Within WC, a two-dimensional crystal of Nb2Pt2S3SeTe4 (remark: doubtful: it includes the strain energy of another functional's geometry) is found to have an energy of mixing from NbPtSe2Te2 and NbPtS2Te2 as such sheets of 1.277 meV/atom.